DFT results

Formula  Symmetry  Case  Method  Remark  Result
intermetallic Tc₂Al  #139  under uniaxial strain of -0.75% in the [001] direction  PET-OMAD-S (machine-learned potential)  -  lowest zone-center optical phonon frequency (negative if imaginary) 263.4 cm-1
intermetallic Ag₅NiSn₂  #59  -  PET-OMat-S (machine-learned potential)  -  Voigt–Reuss–Hill shear modulus 11.98 GPa; polycrystalline Young's modulus (Hill) 34.23 GPa
zincblende aluminum monophosphide  #216  +2% (001) biaxial strain, out-of-plane dimension fixed  PBEsol  -  average nearest-neighbor distance ⟨dNN⟩ 2.400 Å; distance from phosphorus to the closest atom in its first coordination shell 2.400 Å; longest P bond length in the first coordination shell 2.400 Å
HfGeSi₂O₈  #35  -  AM05  -  harmonic mean of the directional hole effective masses 1.741 m_0
ordered PtGe₀.₁₂₅Si₀.₈₇₅  #6  (001)-plane biaxial strain: -1.2%  SevenNet-0 (machine-learned potential)  -  volume per atom 15.6 Å^3/atom
Ge₃N₄ (trigermanium tetranitride)  #159  -  BLYP  doubtful  harmonic mean of the directional hole effective masses 1.488 m_0
CuAlAsI  #160  -  PBE+D3  -  volume per atom 23.7 Å^3/atom
BaNi₂GeSn  #107  -  PET-OMat-S (machine-learned potential)  without LO-TO splitting  highest-frequency Γ mode without LO–TO splitting 240 cm-1